Calculated properties

Cd_Cu in CuC2N3 [Cmcm] was studied in HSE, where its ε(+/0) − E_v equals 2.36 eV, its E_c − ε(+/0) equals 1.04 eV, its ε(0/-) − E_v equals 3.12 eV and its E_c − ε(0/-) equals 0.28 eV.